Compound & Symmetry & Method & Calculated absorption threshold measured from the band-gap energy [eV] & Photon energy at which the direct absorption coefficient reaches 10 μm⁻¹ [eV] & 589 nm absorption coefficient due to k-conserving transitions [per μm] & Ideal solar cell efficiency for a 0.5 μm thick absorber with direct absorption only [%] \\
\hline
hexagonal YHS & P-6m2, no. 187 & r²SCAN shifted to the HSE06 gap & 0.57 & 3.98 & 0.00 & 3.0 \\